Formula	Symmetry	Case	Functional	Result
LaBi	Fm-3m	in the unit cell of LaSb	DFT-PBEsol	density of electronic states g(E) within roughly 0.2 eV on either side of the Fermi level 0.164 states/eV per atom; mean Fermi speed 5.409 10⁵ m/s; Voigt–Reuss–Hill shear modulus 30.78 GPa; VRH-averaged elastic modulus E 79.64 GPa; C11 164.1 GPa; C12 14.49 GPa
HfTa2VSi4	Pmm2	-	DFT-PBE	density of electronic states g(E) within roughly 0.2 eV on either side of the Fermi level 0.480 states/eV per atom